First-principles data

When the wet-etch step in which H2SO4 in water breaks the Ga-As bond of the GaAs cluster model Ga(OH)2(H2O)-AsH2 (with 3 extra waters treated explicitly, 1 mol L⁻¹ preassembled etchant, metal first coordinates the incoming group) is calculated with ωB97M-V/SMD//B3LYP-D4 (remark: this method missed its lab check; includes the metal's uptake of water; the metal may hold too few waters), the electronic energy of the product complex relative to the separated reactants is -108.3 kJ/mol.

We ran ωB97M-V/SMD//B3LYP-D4 on the aqueous cleavage of the Si-H bond of Si(BH3⁻)(SiH3)(OH)-H (a cluster model of silicon with boron) by OH⁻ (3 additional explicit H₂O, etchant at 1 mol L⁻¹, associative reaction path) (remark: this method missed its lab check; continuum solvation is poor at so high a charge) and found that its electronic energy of the product complex relative to the separated reactants is -94.3 kJ/mol.

We ran ωB97M-V/SMD//B3LYP-D4 on the wet-etch step in which HCl in water breaks the Ga-Sb bond of the GaSb cluster model GaCl2(H2O)-SbH2 (with 3 extra waters treated explicitly, 1 mol L⁻¹ preassembled etchant, metal first coordinates the incoming group) (remark: this method missed its lab check; includes the metal's uptake of water; the metal may hold too few waters) and found that its electronic energy of the product complex relative to the separated reactants is -60.1 kJ/mol.

We ran ωB97M-V/SMD//B3LYP-D4 on the wet-etch step in which H2SO4 in water breaks the Hf-O bond of the HfO2 cluster model Hf(OH)3-OHf(OH)3 (with 3 extra waters treated explicitly, 1 mol L⁻¹ preassembled etchant, metal first coordinates the incoming group) (remark: this method missed its lab check; includes the metal's uptake of water; the metal may hold too few waters; forms with a further bridge, which can be much lower, were left out) and found that its electronic energy of the product complex relative to the separated reactants is -236.7 kJ/mol.

We ran ωB97M-V/SMD//B3LYP-D4 on Si–N bond cleavage in Si(OH)3-NHSiH3 (a silicon nitride cluster model) by HF2⁻ with NH4⁺ in aqueous solution (associative mechanism, 3 additional explicit waters, preformed etchant complex at 1 mol/L) (remark: this method missed its lab check) and found that its electronic energy of the product complex relative to the separated reactants is -91.0 kJ/mol.

When the aqueous cleavage of the Si-N bond of Si(OH)3-NHSiH3 (a cluster model of silicon nitride) by HF2⁻ (3 further explicit waters, etchant at 1 mol/L, associative path) is calculated with ωB97M-V/SMD//B3LYP-D4 (remark: this method missed its lab check), the electronic energy of the product complex relative to the separated reactants is -97.2 kJ/mol.

We ran ωB97M-V/SMD//B3LYP-D4 on the aqueous cleavage of the Sn-O bond of Sn(OH)3-OSn(OH)3 (a cluster model of SnO2) by F⁻ (4 further explicit waters, etchant at 1 mol/L, a path on which the metal first binds the new group) (remark: this method missed its lab check; includes the metal's uptake of water; the metal may hold too few waters; forms with a further bridge, which can be much lower, were left out) and found that its electronic energy of the product complex relative to the separated reactants is -175.3 kJ/mol.

We ran ωB97M-V/SMD//B3LYP-D4 on the aqueous cleavage of the Ge-Ge bond of Ge(GeH3)(OH)2-GeH3 (a cluster model of germanium) by OH⁻ with N(CH3)4⁺ (3 further explicit waters, etchant at 1 mol/L, its parts already together, associative path) (remark: this method missed its lab check) and found that its electronic energy of the product complex relative to the separated reactants is -61.8 kJ/mol.